Simulation summary

NbAs (space group I41md), +2.25% shear strain between [100] and [001] by r²SCAN → avg. NN distance r<sub>NN</sub> 2.616 Å, shortest bond length from As to its first coordination sphere 2.607 Å, maximum distance from As to its first-shell neighbors 2.643 Å
FeScBa<sub>2</sub>O<sub>6</sub> (space group P4/mmm), spins 120° spiral by PBEsol → avg. NN distance r<sub>NN</sub> 2.088 Å
BeMnSeTe (space group P3m1), on the lattice of ZnBeSeTe by HSE06 → avg. NN distance r<sub>NN</sub> 2.376 Å, average Mn-site bond length (4 nearest neighbors) 2.570 Å
BiPd<sub>2</sub>Te (space group P-6m2), +2.4% uniaxial strain along [1-100], other dimensions held by r²SCAN → avg. NN distance r<sub>NN</sub> 2.845 Å, shortest bond length from Te to its first coordination sphere 2.853 Å, maximum distance from Te to its first-shell neighbors 2.868 Å
Cu<sub>4</sub>MoTi<sub>5</sub> (space group P4/mmm), on the lattice of Ti5MoRu4 by r²SCAN → avg. NN distance r<sub>NN</sub> 2.662 Å, average Cu-site bond length (8 nearest neighbors) 2.674 Å
ordered SnS<sub>0.75</sub>Se<sub>0.25</sub> (space group Pmm2), on the lattice of Pb4S3Se by r2SCAN+rVV10 → avg. NN distance r<sub>NN</sub> 2.587 Å, average Sn-site bond length (5 nearest neighbors) 2.924 Å
Co<sub>2</sub>PdRu<sub>2</sub>Mn (space group P4mm), on the lattice of MnFe2PdCo2 by PBEsol → avg. NN distance r<sub>NN</sub> 2.441 Å, average first-shell bond length around the Ru site 2.598 Å
Nb<sub>5</sub>Te<sub>4</sub> (space group I4/m), +3.38% shear strain between [001] and [100] by r²SCAN → avg. NN distance r<sub>NN</sub> 2.806 Å, shortest bond length from Te to its first coordination sphere 2.790 Å, maximum distance from Te to its first-shell neighbors 3.019 Å
BiGaCl6 (space group R-3), on the lattice of BiAlCl6 by HSE06 → avg. NN distance r<sub>NN</sub> 2.417 Å, average Ga-site bond length (6 nearest neighbors) 2.373 Å
Mn<sub>2</sub>BeMgTe<sub>4</sub> (space group Cm), +4.5% uniaxial strain along [010], other dimensions held by PBEsol → avg. NN distance r<sub>NN</sub> 2.611 Å, shortest bond length from Mg to its first coordination sphere 2.748 Å, maximum distance from Mg to its first-shell neighbors 2.830 Å
Al<sub>4</sub>B<sub>3</sub>P<sub>7</sub> (space group Imm2), on the lattice of Al4B3As7 by r²SCAN → avg. NN distance r<sub>NN</sub> 2.204 Å, average first-shell bond length around the P site 2.241 Å
NbMoNi2Co4 (space group Cmmm), on the lattice of NbMoIr2Co4 by PBEsol → avg. NN distance r<sub>NN</sub> 2.564 Å, average Ni-site bond length (12 nearest neighbors) 2.604 Å
Sn<sub>2</sub>In<sub>2</sub>Ag<sub>3</sub> (space group I4mm), +2% biaxial strain in the (001) plane, other dimensions held by PBEsol → avg. NN distance r<sub>NN</sub> 3.002 Å, shortest bond length from Ag to its first coordination sphere 2.838 Å, maximum distance from Ag to its first-shell neighbors 3.638 Å
CuSnBaSe<sub>3</sub> (space group P2<sub>1</sub>/m), +2% biaxial strain in the (010) plane, other dimensions held by r²SCAN → avg. NN distance r<sub>NN</sub> 2.730 Å, shortest bond length from Se to its first coordination sphere 2.427 Å, maximum distance from Se to its first-shell neighbors 2.929 Å
Ti<sub>5</sub>Pt<sub>6</sub>W (space group Cmmm), on the lattice of WRu6Ti5 by r²SCAN → avg. NN distance r<sub>NN</sub> 2.563 Å, average Pt-site bond length (8 nearest neighbors) 2.664 Å
Sc<sub>5</sub>SiTe<sub>4</sub> (space group I4/m), +4.5% biaxial strain in the (001) plane, other dimensions held by r²SCAN → avg. NN distance r<sub>NN</sub> 2.769 Å, shortest bond length from Sc to its first coordination sphere 2.623 Å, maximum distance from Sc to its first-shell neighbors 3.483 Å